First-principles data

Q: What does r²SCAN give for Sc3SiTe2 in C2/m?
A: The cell length a is 7.025 Å, the lattice parameter b is 12.16 Å and the cell length c is 7.121 Å.

Task: estimate the r²SCAN result for Se substituting for P in IrPTe in Pca21 (1 in 8).
Answer: cell length a 6.090 Å, lattice parameter b 6.116 Å, cell length c 6.078 Å, average of the 4 shortest interatomic distances from the doping site 2.529 Å and atomic volume change ΔΩ/Ω0 1.040 %

Q: What does r²SCAN give for Ga4NPAs2 in #115?
A: The cell length a is 3.777 Å and the cell length c is 10.55 Å.

Task: estimate the r²SCAN result for N substituting for O (4-fold site) in La2Nb2O5S2 in I4/mmm (20% N).
Answer: cell length a 4.020 Å, cell length c 23.27 Å, average of the 2 shortest interatomic distances from the doping site 2.034 Å and atomic volume change ΔΩ/Ω0 0.139 %

Task: estimate the r²SCAN result for a calcium substitutional on strontium (14-fold site) in Sr10Si10O in #12 (site fraction 1/20).
Answer: cell length a 18.50 Å, lattice parameter b 12.85 Å, cell length c 4.805 Å, average of the 2 shortest interatomic distances from the doping site 2.321 Å and atomic volume change ΔΩ/Ω0 -0.928 %

Q: What does r²SCAN give for Hf substituting for Zr in LiZrPdAl in F-43m (1 in 8)?
A: The cell length a is 6.334 Å, the average of the 8 shortest interatomic distances from the doping site is 2.732 Å and the atomic volume change ΔΩ/Ω0 is -0.252 %.

Q: What does r²SCAN give for a fluorine substitutional on oxygen (next to 1 P) in Y2VPO8 in #119 (site fraction 1/24)?
A: The cell length a is 7.039 Å, the cell length c is 6.200 Å, the average nearest-neighbor distance at the doped site is 1.623 Å and the atomic volume change ΔΩ/Ω0 is 1.022 %.

Task: estimate the r²SCAN result for a gallium substitutional on silicon (5-fold site) in Sr2Pd4ZnSi3 in #115 (doped with 16.7% gallium).
Answer: cell length a 4.369 Å, cell length c 9.930 Å, average of the 5 shortest interatomic distances from the doping site 2.588 Å and atomic volume change ΔΩ/Ω0 1.154 %

Q: What does r²SCAN give for a zinc substitutional on aluminum (site 2 of 3) in GaAl3N4 in #4 (site fraction 1/12)?
A: The cell length a is 5.427 Å, the lattice parameter b is 5.051 Å, the cell length c is 6.274 Å, the average of the 4 shortest interatomic distances from the doping site is 2.012 Å and the atomic volume change ΔΩ/Ω0 is 0.994 %.

Q: What does r²SCAN give for Zr2S3 in #148?
A: The cell length a is 6.270 Å, the cell length c is 18.59 Å, the density ρ is 4.386 g cm⁻³, the mean nearest-neighbour distance is 2.594 Å and the minimum interatomic distance is 2.591 Å.
When Zr2S3 (cubic) is measured, the density is 4.29 g/cm³ (theoretical density).

Task: estimate the r²SCAN result for a lead substitutional on aluminum in CaAuAl2 in #63 (site fraction 1/16).
Answer: cell length a 4.368 Å, lattice parameter b 10.51 Å, cell length c 7.105 Å, average of the 12 shortest interatomic distances from the doping site 3.170 Å and atomic volume change ΔΩ/Ω0 1.465 %

Q: What does r²SCAN give for a carbon substitutional on boron in LaMn2BSi2 in #123 (site fraction 1/4) (remark: doubtful: the cells may be in different spin or electronic states, so their differences needn't come from the stated change)?
A: The cell length a is 3.980 Å, the cell length c is 5.484 Å, the average of the 4 shortest interatomic distances from the doping site is 1.927 Å and the atomic volume change ΔΩ/Ω0 is -0.990 %.